Calculations on AuV₄C₃ (P6₃/mmc) with vdW-DF-C09 yield a density of states within about 0.4 eV of the Fermi energy of 0.581 states/eV per atom.
With MACE-MPA-0 (machine-learned potential), we obtain for PtCoSr₂O₆(100) (I4/m) (film 7.9 angstroms in thickness) a surface energy per unit area of 0.84 J/m2.
With r2SCAN+rVV10, we obtain for Ni₂Pd(101̄1) (P3̄m1) (film 8.8 angstroms in thickness) a density of states within about 0.2 eV of the Fermi energy of 1.010 states/eV per atom, a spin polarisation near the Fermi level of -63.21 % and a largest local spin magnetic moment μ_spin of 0.983 μ_B.
With r2SCAN, we obtain for Cd₅S₂Se₃(100) (I4̄m2) (film 4.2 angstroms in thickness) a theoretical minimum vertical band gap of 2.262 eV.